crystal & case & method & remark & result \\
\hline
amorphous SiO$_{2}$ terminated by -OSi(CH₃)₃ at 2.1 nm⁻² and -OH at 2.1 nm⁻² & etch step (*O)3Si(OH) + HF(g) → (*O)3SiF + H2O(g) (HF replacing OH), Si site, reactant r(Si-O) = 1.60, 1.61, 1.62, 1.65 Å, rupture of the 1.62 Å bond, A$_{cell}$ = 1.45 nm² & r2SCAN+rVV10 & not checked against measurements; one patch of a glass that a learned potential made; one site of one small amorphous model & adsorption energy E$_{ads}$ before reaction (negative = exothermic) -0.57 eV; E$_{rxn}$ (non-interacting products minus non-interacting reactants) -0.15 eV; reaction energy before product desorption (relative to isolated reactants) -0.76 eV; desorption energy of the gas-phase product 0.61 eV \\
H-covered Si(110) surface, apart from the reacting sites & reaction SiH4(g) → SiH3* + H* (dissociative adsorption) at two bonded surface atoms (bare Si and bare Si), surface supercell of 1.25 nm² & HSE06-D3(BJ)//r2SCAN+rVV10 & not checked against measurements & E$_{ads}$ before reaction (negative = bound) -0.46 eV; product energy referenced to the separated reactants -2.44 eV \\